Ta(110) with Si in a quarter of its top layer by RPBE (remark: the added element's arrangement is assumed) → work function φ 4.15 eV
the gas-phase reaction MoO2Br2 + SiH3OH → MoO2(OSiH3)Br + HBr, second reactant: a molecular model of a lone silanol, in its smallest model; surface modeled: silica by ωB97X-D3(BJ) → bond length r(Mo–Br) (reactant 1, reacting bond) 2.38 Å, Mo–Br Mayer bond order in the first reactant (reacting bond) 1.03, Mo Hirshfeld charge (first reactant) 0.83 e, separation between the H and O atoms of the second reactant's reacting bond 0.96 Å, Mayer bond order of the reacting H-O bond in the second reactant 0.94